First-principles data

At the GGA-PBEsol level, Ge2 O6 Sn1 in C2, #5 (-1% biaxial strain in the (010) plane) (remark: doubtful) shows a mean nearest-neighbour distance of 1.788 Å and a min. O–1NN distance of 1.760 Å.
At the PBE+D3(BJ) level, Hf2ZrSnS8 in P2/m (+3.6% biaxial strain in the (001) plane, other dimensions held) shows a mean nearest-neighbour distance of 2.579 Å, a min. Hf–1NN distance of 2.575 Å and a distance from Hf to its farthest first-shell neighbor of 2.584 Å.
According to r²SCAN, an ultrathin sheet of ordered InTe₀.₅Se₀.₅ (+2% biaxial strain in its plane) has a mean nearest-neighbour distance of 2.755 Å, a vertical height h between the lowest and highest atoms of 3.930 Å, a min. Te–1NN distance of 2.858 Å and a distance from Te to its farthest first-shell neighbor of 2.905 Å.
At the GGA-PBEsol level, Cd2Zn8S8TeSe in Pm (+1.5% uniaxial strain along [100], other dimensions held) shows a mean nearest-neighbour distance of 2.367 Å, a min. S–1NN distance of 2.306 Å and a distance from S to its farthest first-shell neighbor of 2.530 Å.
According to GGA-PBEsol, HgGa2S4 in P1 (remark: doubtful) has a mean nearest-neighbour distance of 2.303 Å.
According to GGA-PBEsol, Cs4 S4 Sn1 in P4̄3m, #215 (+3.6% biaxial strain in the (001) plane, other dimensions held) has a mean nearest-neighbour distance of 2.904 Å, a min. Cs–1NN distance of 3.508 Å and a distance from Cs to its farthest first-shell neighbor of 3.839 Å.
At the GGA-PBEsol level, MgCuZn in Imma (+1.6% biaxial strain in the (001) plane, other dimensions held) shows a mean nearest-neighbour distance of 2.646 Å, a min. Mg–1NN distance of 2.905 Å and a distance from Mg to its farthest first-shell neighbor of 3.134 Å.
According to GGA-PBEsol, ordered Pt₂Ge₀.₂₅Si₀.₇₅ in P2/m, #10 (+1% biaxial strain in the (001) plane, other dimensions held) has a mean nearest-neighbour distance of 2.467 Å, a min. Si–1NN distance of 2.444 Å and a distance from Si to its farthest first-shell neighbor of 2.503 Å.
According to GGA-PBEsol, ruthenium aluminide in Pm3̄m, #221 (on the lattice of CoAl) has a mean nearest-neighbour distance of 2.445 Å and a mean distance d_avg of the 8 nearest atoms from the Ru site of 2.445 Å.
At the GGA-PBEsol level, InGa2Al3As6 in Pm (+1.5% shear strain between [010] and [001]) shows a mean nearest-neighbour distance of 2.469 Å, a min. In–1NN distance of 2.576 Å and a distance from In to its farthest first-shell neighbor of 2.607 Å.
According to GGA-PBE, RbSrLaTeO6 in F-43m (remark: doubtful) has a mean nearest-neighbour distance of 2.221 Å and a mean distance d_avg of the 6 nearest atoms from the Te site of 1.962 Å.
According to PBE+D3(BJ), Al1 N2 P1 in P3m1, #156 (on the lattice of AlBN2) has a mean nearest-neighbour distance of 1.750 Å and a first-shell ⟨d⟩ at the P site of 1.730 Å.
According to GGA-PBEsol, Al1 As4 Ga2 In1 in P4̄m2, #115 (-2.25% uniaxial strain along [110], other dimensions held) has a mean nearest-neighbour distance of 2.469 Å, a min. As–1NN distance of 2.452 Å and a distance from As to its farthest first-shell neighbor of 2.583 Å.
According to r²SCAN, ordered W₀.₅Mo₁.₅N in C2/m, #12 (+2% biaxial strain in the (010) plane, other dimensions held) has a mean nearest-neighbour distance of 2.137 Å, a min. N–1NN distance of 2.127 Å and a distance from N to its farthest first-shell neighbor of 2.175 Å.
At the GGA-PBE level, Fe1 Ge2 Mn1 in P2₁, #4 (+1.6% uniaxial strain along [100], other dimensions held) shows a mean nearest-neighbour distance of 2.398 Å, a min. Mn–1NN distance of 2.424 Å and a distance from Mn to its farthest first-shell neighbor of 2.931 Å.
According to GGA-PBEsol, K2 Nb1 O6 Ta1 in P4/mmm, #123 (+1.2% shear strain between [100] and [001]) has a mean nearest-neighbour distance of 2.154 Å, a min. Ta–1NN distance of 1.994 Å and a distance from Ta to its farthest first-shell neighbor of 1.997 Å.
According to r²SCAN, In2NAs in R3m (+2% uniaxial strain along [0001], other dimensions held) has a mean nearest-neighbour distance of 2.340 Å, a min. In–1NN distance of 2.173 Å and a distance from In to its farthest first-shell neighbor of 2.630 Å.
At the r²SCAN level, corundum-type gallium oxide (+2% uniaxial strain along [0001], other dimensions held) shows a mean nearest-neighbour distance of 1.943 Å, a min. O–1NN distance of 1.943 Å and a distance from O to its farthest first-shell neighbor of 2.089 Å.
According to GGA-PBEsol, MoFe2B4 in Immm (-1.5% uniaxial strain along [010], other dimensions held) has a mean nearest-neighbour distance of 1.932 Å, a min. B–1NN distance of 1.781 Å and a distance from B to its farthest first-shell neighbor of 2.050 Å.
At the GGA-PBE level, N5 Sc3 Y2 in C2/m, #12 (+1.5% biaxial strain in the (001) plane, other dimensions held) shows a mean nearest-neighbour distance of 2.291 Å, a min. Sc–1NN distance of 2.267 Å and a distance from Sc to its farthest first-shell neighbor of 2.387 Å.
At the GGA-PBEsol level, CoCu2 in I4/mmm (+2.4% shear strain between [001] and [100]) shows a mean nearest-neighbour distance of 2.452 Å, a min. Co–1NN distance of 2.452 Å and a distance from Co to its farthest first-shell neighbor of 2.534 Å.
At the GGA-PBEsol level, Sn2SeTe in R-3m (on the lattice of Ge2SeTe) shows a mean nearest-neighbour distance of 2.833 Å and a mean distance d_avg of the 6 nearest atoms from the Sn site of 2.868 Å.
At the r²SCAN level, W3Re in Immm (+1.6% uniaxial strain along [010], other dimensions held) shows a mean nearest-neighbour distance of 2.724 Å, a min. W–1NN distance of 2.716 Å and a distance from W to its farthest first-shell neighbor of 2.760 Å.
According to GGA-PBE, NaYO2 in I41/amd (on the lattice of NaLuO2) has a mean nearest-neighbour distance of 2.268 Å and a mean distance d_avg of the 6 nearest atoms from the Y site of 2.274 Å.
At the GGA-PBEsol level, B2 NiAl in Pm-3m (on the lattice of NiMn) shows a mean nearest-neighbour distance of 2.485 Å and a mean distance d_avg of the 8 nearest atoms from the Al site of 2.485 Å.
At the GGA-PBEsol level, an ultrathin sheet of ordered NbS₁.₅Se₀.₅ shows a mean nearest-neighbour distance of 2.477 Å, a vertical height h between the lowest and highest atoms of 3.278 Å, a lattice constant a of 3.332 Å, a lattice parameter b of 5.771 Å and a mean distance d_avg of the 6 nearest atoms from the Nb site of 2.492 Å.
According to PBE+D3(BJ), Nb1 S6 Sn2 in P3̄m1, #164 (on the lattice of VSn2S6) has a mean nearest-neighbour distance of 2.534 Å and a mean distance d_avg of the 6 nearest atoms from the Nb site of 2.509 Å.
According to GGA-PBE, ordered Ta₀.₂₅Nb₀.₇₅N in Pm, #6 (+1% uniaxial strain along [010], other dimensions held) has a mean nearest-neighbour distance of 2.056 Å, a min. Ta–1NN distance of 2.103 Å and a distance from Ta to its farthest first-shell neighbor of 2.131 Å.
According to GGA-PBE, ordered Si₀.₅Ge₀.₅ in Pnma, #62 (+3% uniaxial strain along [010], other dimensions held) has a mean nearest-neighbour distance of 2.429 Å, a min. Si–1NN distance of 2.419 Å and a distance from Si to its farthest first-shell neighbor of 2.454 Å.
According to rev-vdW-DF2, Bi1 Ge1 Sb3 Te7 in P3m1, #156 (+1.5% biaxial strain in the (0001) plane, other dimensions held) has a mean nearest-neighbour distance of 3.065 Å, a min. Sb–1NN distance of 3.046 Å and a distance from Sb to its farthest first-shell neighbor of 3.221 Å.
At the GGA-PBEsol level, hcp aluminum in P6₃/mmc, #194 (+4.5% shear strain between [1-100] and [11-20]) shows a mean nearest-neighbour distance of 2.785 Å, a min. Al–1NN distance of 2.785 Å and a distance from Al to its farthest first-shell neighbor of 2.896 Å.
At the GGA-PBEsol level, GeSiO2S2 in C2 (+2.25% shear strain between [010] and [100]) shows a mean nearest-neighbour distance of 1.856 Å, a min. Ge–1NN distance of 1.749 Å and a distance from Ge to its farthest first-shell neighbor of 2.234 Å.